When LiTcO4 [Cmcm] (on the lattice of LiMnO4) is calculated with r²SCAN, the onset of strong absorption (10 per μm) is 3.640 eV, the reflectance at 589 nm is 16.74 %, the refractive index at 589 nm is 2.385, the extinction coefficient at 589 nm is 0.000, the refractive index at 193 nm is 2.679 and the extinction coefficient at 193 nm is 1.028. When monoclinic Ru₂Ni₆Si₃Ge [#6] (+1% biaxial strain in the (100) plane) is calculated with PET-MAD-S 1.6 (machine-learned potential), the volume is 11.7 Å³ per atom. When cubic Ta₇Co [#200] is calculated with MACE-MPA-0 (machine-learned potential), the energy of formation is 0.01 eV per atom. We ran PBEsol on monoclinic Sc₂CoNiZn₂ [#12] and found that its calculated band gap is 0.00 eV. When tetragonal CTe₂ (carbon ditelluride) [#136] (at 0.5 GPa) is calculated with rVV10 (remark: doubtful: it relaxed to a cell whose proportions differ from the given one's by over 8%), the hole mass (harmonic mean over directions) is 0.777 m_e. When NaLiCuF6 [P-31c] is calculated with r²SCAN (remark: doubtful: it includes the strain energy of another functional's geometry), the energy of formation is -2.14 eV per atom. When monoclinic Fe₄Pt₃Co [#12] is calculated with HSE06 (remark: doubtful: it includes the strain energy of another functional's geometry), the energy of formation is -0.38 eV per atom. We ran r²SCAN on orthorhombic K₂SBr₃Cl₃ [#42] and found that its lattice constant a is 9.949 Å, its lattice constant b is 10.13 Å, its lattice constant c is 10.10 Å, its density is 2.979 g/cm³ and its mean distance to the nearest neighbour is 2.652 Å.